Simulation summary

At the BEEF-vdW on rescaled rev-vdW-DF2 geometries level, Pd in place of one Co atom 0.2 Å below the Al/Co-terminated CoAl(110) surface (remark: the same calculation in rev-vdW-DF2 missed its lab check on pure metals) shows a substitution energy (Pd taken from solid Pd, Co returned to ferromagnetic solid Co) of -1.08 eV and a segregation energy (from the like site 4.1 Å deep, negative if this site is favored) of -1.05 eV.

At the RPBE on rescaled rev-vdW-DF2 geometries level, Si/Ti-terminated C54-TiSi₂(131) with one Si atom 0.5 Å below the surface replaced by Zn (cell edges a₀ < b₀ < c₀) (remark: the same calculation in rev-vdW-DF2 missed its lab check on pure metals) shows a substitution energy (Zn taken from solid Zn, Si returned to solid Si) of 0.45 eV and a segregation energy (from the like site 4.6 Å deep, negative if this site is favored) of -0.64 eV.

According to rev-vdW-DF2, Nb-doped W(100) (one substitutional Nb in the topmost layer) (remark: this method missed its lab check on pure metals) has a substitution energy (Nb taken from solid Nb, W returned to solid W) of -0.88 eV and a segregation energy (from the like site 4.6 Å deep, negative if this site is favored) of -0.70 eV.

According to rev-vdW-DF2, a single Ir_Al defect in the first atomic layer of RuAl(110) (Al/Ru termination) (remark: this method missed its lab check on pure metals) has a substitution energy (Ir taken from solid Ir, Al returned to solid Al) of 1.86 eV and a segregation energy (from the like site 4.2 Å deep, negative if this site is favored) of -0.20 eV.

According to r2SCAN meta-GGA, Au_Ta in a-Ta₃₉Al₁₄N₄₇ (avg. over sites) (remark: not checked against measurements; a learned potential made the glass) has a substitution energy (against bulk Au and bulk Ta) of 2.51 eV.

At the r2SCAN+rVV10 on rescaled rev-vdW-DF2 geometries level, Pd_Ni in NiAl(100) (Al-terminated, site depth 4.3 Å) (remark: the same calculation in rev-vdW-DF2 missed its lab check on pure metals; the clean slab may be magnetic) shows a substitution energy (Pd taken from solid Pd, Ni returned to ferromagnetic solid Ni) of -0.18 eV.

At the rev-vdW-DF2 level, Sc in place of one Mo atom 1.7 Å below the Si-terminated hexagonal MoSi2(10-11) surface (remark: this method missed its lab check on pure metals) shows a substitution energy (Sc taken from solid Sc, Mo returned to solid Mo) of -0.48 eV and a segregation energy (from the like site 4.6 Å deep, negative if this site is favored) of -0.86 eV.

According to r2SCAN+rVV10 on rescaled rev-vdW-DF2 geometries, Ti_Zr in ZrSi₂(021) (Si-terminated, site depth 1.1 Å) (c shortest, b longest axis (c < a < b)) (remark: the same calculation in rev-vdW-DF2 missed its lab check on pure metals) has a substitution energy (Ti taken from solid Ti, Zr returned to solid Zr) of 0.56 eV and a segregation energy (from the like site 4.6 Å deep, negative if this site is favored) of -0.03 eV.

At the RPBE on rescaled rev-vdW-DF2 geometries level, Ir in place of one Ti atom 2.2 Å below the Ti(0001) surface (remark: the same calculation in rev-vdW-DF2 missed its lab check on pure metals; magnetic, but relaxed without spin) shows a substitution energy (Ir taken from solid Ir, Ti returned to solid Ti) of -1.32 eV and a segregation energy (from the like site 4.5 Å deep, negative if this site is favored) of 0.04 eV.

At the r2SCAN+rVV10 on rescaled rev-vdW-DF2 geometries level, Sc substituting for one Ru atom 2.3 Å beneath the stepped Ru(101̄5) surface (remark: the same calculation in rev-vdW-DF2 missed its lab check on pure metals) shows a substitution energy (Sc taken from solid Sc, Ru returned to solid Ru) of -0.81 eV and a segregation energy (from the like site 3.9 Å deep, negative if this site is favored) of -0.25 eV.

At the RPBE on rescaled rev-vdW-DF2 geometries level, the Sc_Al point defect in the uppermost plane of the Al-terminated (110) facet of γ-TiAl (indices given with respect to the four-atom unit cell) (remark: the same calculation in rev-vdW-DF2 missed its lab check on pure metals) shows a substitution energy (Sc taken from solid Sc, Al returned to solid Al) of 0.20 eV and a segregation energy (from the like site 5.5 Å deep, negative if this site is favored) of -1.37 eV.

At the RPBE on rescaled rev-vdW-DF2 geometries level, the In_Si defect 2.6 Å beneath the Si/Ti-terminated (0001) surface of Ti₅Si₃ (remark: the same calculation in rev-vdW-DF2 missed its lab check on pure metals) shows a substitution energy (In taken from gaseous InH3 minus 3/2 H2, Si returned to solid Si) of 0.54 eV.

At the r2SCAN meta-GGA level, B on Ta's site in amorphous Ta39Al14N47 (mean over sites) (remark: not checked against measurements; a learned potential made the glass) shows a substitution energy (against bulk B and bulk Ta) of 1.75 eV.

At the r2SCAN+rVV10 on rescaled rev-vdW-DF2 geometries level, a single Hf_Co defect in the first atomic layer of CoSi₂(110) (Co/Si termination) (Hf moves off-site on relaxation) (remark: the same calculation in rev-vdW-DF2 missed its lab check on pure metals) shows a substitution energy (Hf taken from solid Hf, Co returned to ferromagnetic solid Co) of 0.22 eV and a segregation energy (from the like site 3.8 Å deep, negative if this site is favored) of -2.03 eV.

According to RPBE on rescaled rev-vdW-DF2 geometries, a single Zn-for-Ti substitution 5.1 Å under the mixed Si–Ti termination of TiSi(210) (axes b < c < a) (remark: the same calculation in rev-vdW-DF2 missed its lab check on pure metals) has a substitution energy (Zn taken from solid Zn, Ti returned to solid Ti) of 3.05 eV.

According to r2SCAN meta-GGA, Be on Zr's site in amorphous Zr41Si11N48 (mean over sites) (remark: not checked against measurements; a learned potential made the glass) has a substitution energy (against bulk Be and bulk Zr) of 2.00 eV.

According to r2SCAN meta-GGA, Y_Mo in a-MoN (avg. over sites) (remark: not checked against measurements; a learned potential made the glass; the glass settled further at some sites) has a substitution energy (against bulk Y and bulk Mo) of -1.17 eV.

At the BEEF-vdW on rescaled rev-vdW-DF2 geometries level, Nb in place of one N atom 4.3 Å below the TiN(100) surface (Nb relaxes off the site) (remark: the same calculation in rev-vdW-DF2 missed its lab check on pure metals) shows a substitution energy (Nb taken from solid Nb, N returned to gaseous NH3 minus 3/2 H2) of 10.34 eV.